Q: What does LDA give for Al2GaN3 (space group I4/mmm) (on the lattice of Sc2GaN3) (remark: doubtful)?
A: The electron effective mass is 0.36 m_e.